DFT results

Formula & Symmetry & System & Method & Result \\
\hline
InSbSnS & R3m & - & DFT (r2SCAN) & computed E$_g$ 0.0 eV \\
ScGaAl$_2$N$_4$ & P$\bar{4}$2m & - & hybrid DFT (HSE06) & computed minimum vertical band gap 4.726 eV \\
K$_2$Ag$_2$ThS$_4$ & C2/m & +1.6% strain along the [100] axis, no transverse cell relaxation & hybrid DFT (HSE06) & mean nearest-neighbour (NN) spacing 2.764 Å; min. Ag–1NN distance 2.560 Å; longest Ag bond length in the first coordination shell 2.945 Å \\
ScPt$_2$Ni & Cmmm & - & DFT (PBEsol) & DOS within ~0.4 eV of E$_F$ 0.729 states/eV per atom; spin polarisation in the vicinity of the Fermi level -21.00 %; highest spin moment of any atom 0.382 μB \\